DFT results

B2 ZnAu [Pm-3m, no. 221] / PBE / E<sub>f</sub>: -0.22 eV per atom; vs measured: formation enthalpy -46.1 kJ/mol, or -0.239 eV/atom (298 K)
Sn5S2Se2Te [R-3m] / PET-OMat-S (machine-learned potential) (remark: without LO-TO splitting) / highest-frequency Γ mode without LO–TO splitting: 209 1/cm
monoclinic SnNbS<sub>2</sub>Se<sub>2</sub> [P2/m, no. 10], biaxially strained by -1.6% in the (100) plane / PBE+D3(BJ) (remark: doubtful) / strain energy: 4.831 meV per atom
tetragonal Mn-Ag-Al compound MnAgAl<sub>2</sub> [P4/mmm, no. 123], in the MnNiAl<sub>2</sub> lattice / PW91 / mean density of states in a window of roughly ±0.2 eV centred on E<sub>F</sub>: 0.490 states/eV per atom / ⟨v<sub>F</sub>⟩: 3.814 10⁵ m/s / DOS spin polarization near E<sub>F</sub>: -54.98 % / largest local magnetic moment (spin contribution): 1.257 μ_B